With r²SCAN on HSE06 geometries, we obtain for the complex formed by Be substituting for Al and Si substituting for Al in AlN (charge +1, spin 1/2, about Cs symmetry, nucleus: N with 4 Al at 1.89 to 1.90 Å, 2.89 Å from the atom with the most spin, mean of 2 alike) (remark: in a test radical the isotropic part was over 25% off the all-electron value) an isotropic hyperfine parameter A_iso of ¹⁴N of 4.45 MHz and a dipolar hyperfine coupling T of ¹⁴N (A∥ = A_iso + 2T) of 2.80 MHz. Calculations on the complex formed by Mn substituting for Ga and interstitial F in GaN (charge -1, spin 2, about Cs symmetry, nucleus: N with 1 Mn at 1.95 Å and 3 Ga at 1.95 to 1.96 Å, 1.95 Å from the atom with the most spin) with PBEsol on HSE06 geometries yield an isotropic hyperfine parameter A_iso of ¹⁴N of -2.55 MHz, a dipolar hyperfine coupling T of ¹⁴N (A∥ = A_iso + 2T) of -0.57 MHz, a ¹⁴N quadrupole coupling constant e²qQ/h of -0.45 MHz and an atomic spin population (Voronoi partitioning) of 0.026 electrons. Calculations on N on B's site in h-BN in P63/mmc (at the measured lattice, charge +1, spin 1/2, about D3h symmetry, nucleus: N with 1 N at 1.38 Å and 2 B at 1.48 Å, 1.38 Å from the atom with the most spin, mean of 3 alike) with DD-PBE0 on HSE06 geometries yield an isotropic hyperfine parameter A_iso of ¹⁴N of 1.45 MHz, a dipolar hyperfine coupling T of ¹⁴N (A∥ = A_iso + 2T) of 6.89 MHz, a ¹⁴N quadrupole coupling constant e²qQ/h of 5.53 MHz and an atomic spin population (Voronoi partitioning) of 0.109 electrons.